{"formula": "Mg2SnPCl3", "sg": "P4/mmm", "xc": "SevenNet-l3i5 (machine-learned potential)", "remark": "without LO-TO splitting", "top zone-centre optical mode [1/cm]": 268}
{"formula": "FePdB", "sg": "Cm", "xc": "MACE-MPA-0 (machine-learned potential)", "remark": "without LO-TO splitting", "top zone-centre optical mode [1/cm]": 496}
{"formula": "GeSSe", "case": "nanosheet", "xc": "PBE", "remark": "without LO-TO splitting", "top zone-centre optical mode [1/cm]": 361}
{"formula": "AgCu3O2", "sg": "R-3m", "xc": "SevenNet-l3i5 (machine-learned potential)", "remark": "doubtful: it relaxed to a cell whose proportions differ from the given one's by over 8%; without LO-TO splitting", "top zone-centre optical mode [1/cm]": 599}